DFT results

Pt₂Ge [P6₃/mmc, no. 194] | LDA | density of states N(E) averaged over approximately EF ± 0.2 eV 0.478 states/eV per atom
L12 Ni3Sn [Pm-3m] | r2SCAN | density of states N(E) averaged over approximately EF ± 0.2 eV 0.668 states/eV per atom | ⟨vF⟩ 1.505 10⁵ m/s | direction-averaged ρλ 28.44 10⁻¹⁶ Ω m²
ScAg₅Si [P4/mmm, no. 123] | MS-PBEl | density of states N(E) averaged over approximately EF ± 0.2 eV 0.470 states/eV per atom
La₂Co₂AlSi [P4mm, no. 99] | r²SCAN+rVV10 | density of states N(E) averaged over approximately EF ± 0.2 eV 0.528 states/eV per atom
InSH [P-6m2] | PBEsol | density of states N(E) averaged over approximately EF ± 0.2 eV 0.308 states/eV per atom | ⟨vF⟩ 5.498 10⁵ m/s
Y2PdSn3 [Cm], on the lattice of Ca2PdSn3 | PBEsol (remark: doubtful: a control may not isolate what it is meant to, or may not be quite as described) | density of states N(E) averaged over approximately EF ± 0.2 eV 0.513 states/eV per atom
VGeO₄ [I4̄, no. 82], -3% [001] uniaxial strain | LDA | density of states N(E) averaged over approximately EF ± 0.2 eV 0.566 states/eV per atom | spin polarization ratio near the Fermi energy 99.65 % | largest single-site spin moment (m_max) 0.874 Bohr magnetons
Mn₅Os [Cmmm, no. 65] | PBEsol+SOC (remark: doubtful: the run may have ended in a false, metastable or unconverged electronic or spin state) | density of states N(E) averaged over approximately EF ± 0.2 eV 1.554 states/eV per atom | largest single-site spin moment (m_max) 0.001 Bohr magnetons
TaNb2VN4 [Pmm2] | r²SCAN+SOC | density of states N(E) averaged over approximately EF ± 0.2 eV 0.068 states/eV per atom
Zn₇Al [Fm3̄m, no. 225] | r2SCAN | density of states N(E) averaged over approximately EF ± 0.2 eV 0.260 states/eV per atom
Sr2BaAl [P4mm] | r2SCAN | density of states N(E) averaged over approximately EF ± 0.2 eV 0.777 states/eV per atom | ⟨vF⟩ 3.145 10⁵ m/s
L10 VIr | revTPSS | density of states N(E) averaged over approximately EF ± 0.2 eV 1.039 states/eV per atom | ⟨vF⟩ 4.628 10⁵ m/s
1T-VSe2 [P-3m1], -0.8% biaxial strain in the (0001) plane | LDA | density of states N(E) averaged over approximately EF ± 0.2 eV 0.852 states/eV per atom | ⟨vF⟩ 2.786 10⁵ m/s | largest single-site spin moment (m_max) 0.000 Bohr magnetons
MoTaC₂ [P6₃/mmc, no. 194] | EV93 | density of states N(E) averaged over approximately EF ± 0.2 eV 0.460 states/eV per atom
V₄CoZn [P4/mmm, no. 123] | PBEsol | density of states N(E) averaged over approximately EF ± 0.2 eV 1.163 states/eV per atom
Ta₂MoN₃ [R32, no. 155], +2% [0001] uniaxial strain | r²SCAN+SOC | density of states N(E) averaged over approximately EF ± 0.2 eV 0.378 states/eV per atom | energy difference ΔE with respect to the unstrained lattice 8.924 meV per atom | tension-positive uniaxial stress 13.62 GPa